Calculated properties

- Si$_{2}$H$_{6}$(ad) → 2 SiH$_{3}$(ad) on Mo(110) ((CH$_{3}$)$_{3}$CN precoverage: 1.7 nm⁻²), lateral cell area: 1.75 nm²: rev-vdW-DF2 (remark: this method missed its lab check on clean surfaces' barriers; an adsorbed state may be short-lived; only a state on top of the layer, and a chemisorbed one may have been missed; it may split as it lands; the path may rise further; only an estimate, as no saddle converged; further bonds break past the saddle) activation barrier from the adsorbed reactant 0.44 eV